Ag5KSi3O9 (P2_12_12_1, No. 19); r²SCAN; density: 5.16 g/cm³; energy above competing phases: 52 meV/atom; cohesive energy: 4.75 eV/atom